- potassium sodium lead bromide (KNaPb2Br6) [No. 146]: BEEF-vdW (remark: doubtful) conduction-band effective mass 0.74 mₑ
- strontium magnesium oxide (SrMgO2) [No. 123]: WC conduction-band effective mass 0.27 mₑ
- BaO8Sb2Sn [No. 164]: TASK conduction-band effective mass 0.42 mₑ
- barium yttrium lutetium oxide (Ba4Y3LuO10) [No. 8]: DFT-r2SCAN conduction-band effective mass 0.54 mₑ
- AlInNa2S2Se2 [No. 5]: DFT-r2SCAN conduction-band effective mass 0.30 mₑ
- Sn2GeS2Se4 [P3m1]: HSE06+D3(BJ) conduction-band effective mass 0.40 mₑ
- Br6Ge2Pb [No. 12]: optB88-vdW conduction-band effective mass 0.40 mₑ
- K4O6SSe [No. 156]: DFT-r2SCAN conduction-band effective mass 1.79 mₑ